Formula  Space group  System  Method  Remark  Electron affinity [eV]
TiHfO₄  C2  (100) slab, 9.7 Å thick layer  HSE06  -  4.03
KBiS2  R-3m  (10-10) surface, 4.8 Å film  r2SCAN  -  3.43
GeSiO4  P21/c  (010) surface, 4.3 Å film  PBEsol  -  5.48
GaInPAs  R3m  (112̄0) slab, 4.1 Å thick layer  PBE  -  3.62
In₆TeSe₃S₂  -  P dopant on a S site in a sheet, 1 in every 6 substituted  PBE+D4  doubtful  5.58
InN  -  slab model of the (112̄0) surface, about 7 Å thick, with aluminum in place of the outermost indium  PBE  -  4.42
HfZrO4  Pmmn  (100) surface, 7.1 Å film  PBEsol  -  2.35
Sn2PtSSe5  Cm  sheet, 2 layers  HSE06  doubtful  4.41
GaTe  R3m  two-dimensional (2D) nanosheet, 4 ML  PBE  doubtful  4.18
BiSnSbSe₄  R3m  two-dimensional (2D) nanosheet, 2 ML  vdW-DF-cx  doubtful  5.14
In2AlPSb2  Cm  (010) surface, 4.4 Å film  LDA  -  3.83
LuLaCO  R3m  (112̄0) slab, 5.3 Å thick layer  revPBE+D3(BJ)  -  2.11
GaAl4P5  I-4m2  (100) surface, 3.9 Å film  PBE  -  3.76
TiZrN₂I₂  Pmm2  two-dimensional (2D) nanosheet, 2 ML  r2SCAN+rVV10  doubtful  4.95
InGaAlAs3  P3m1  (11-20) surface, 4.2 Å film  PBE  -  3.64
LaNaOSe  R3m  (112̄0) slab, 8.0 Å thick layer  PBE  -  2.29